DFT results

According to DFT (PBE), cubic LiCu2Si in No. 225 has a magnetic moment of 0.00 μB per atom.
According to r2SCAN, of the electrons alone, at long wavelengths, Na2MgF4 in Cmmm has a refractive index of 1.317 and an optical anisotropy Δn of 0.020.
According to DFT (r2SCAN), monoclinic Cu2MgHfSe4 in No. 6 has a volumetric mass density of 6.41 g/cm³, a decomposition energy ΔE_d (compound minus competing phases) of 63 meV/atom and a cohesive energy of 4.19 eV per atom.
According to r2SCAN+rVV10, trigonal K2NaH3 in No. 164 has a theoretical electronic band gap of 3.83 eV.
According to r2SCAN, from the optical spectrum, tetragonal LiMg2Ga2 in No. 83 has a plasma frequency of the Drude term of 6.38 eV.
According to r2SCAN+rVV10, tetragonal AgCuI2 in No. 122 has a conduction-band effective mass of 0.19 m0.
At the DFT (r2SCAN) level, orthorhombic Ru2ZnB in No. 38 shows a magnetic moment of 0.00 μB per atom.
According to DFT (r2SCAN), tetragonal Cu3GaS4 in No. 121 has a minimum plasma energy over polarizations of 3.58 eV, a flat-surface solar absorptance of 51 % and a visible light transmission (VLT) at 200 nm film thickness of 23 %.